When manganese aluminum boride MAB phase is calculated with GGA-PBEsol, the net moment is 0.1 μB per atom.
We ran HSE06+D3(BJ) on HfVSe3Te (space group P3m1, no. 156) and found that its net moment is 0.2 μB per atom.
When Co2Ir (space group P-6m2, no. 187) (with the lattice vectors of Ru2Ir) is calculated with GGA-PBEsol, the net moment is 1.3 μB per atom.
When VSeBr (space group P21/m, no. 11) (under 2 GPa) is calculated with MN15-L, the net moment is 0.7 μB per atom.
We ran GGA-PBEsol on Mn2OsSi (space group Pmmm, no. 47) (under biaxial strain of +2.4% in the (100) plane, other dimensions fixed) (remark: doubtful) and found that its net moment is 0.5 μB per atom.
We ran HSE on FePtAgNi5 (space group P4/mmm, no. 123) and found that its net moment is 1.0 μB per atom.
When hexagonal Mn3Sn is calculated with HSEsol, the net moment is 3.1 μB per atom.
We ran SCAN+rVV10 on CdIrF6 (space group R-3, no. 148) and found that its net moment is 0.1 μB per atom.
When Sc3CoIn2 (space group P4/mmm, no. 123) is calculated with HISS, the net moment is 0.1 μB per atom.
When TiCoGe (space group P-62m, no. 189) (biaxial ε_∥ = +3.6%, (0001) plane) is calculated with HSE, the net moment is 0.5 μB per atom.
We ran GGA-PBEsol on Fe6PbSi (space group P4/mmm, no. 123) and found that its net moment is 1.4 μB per atom.
When WMoNiAl (space group F-43m) (on the lattice of TaMoNiAl) is calculated with r²SCAN, the net moment is 0.2 μB per atom.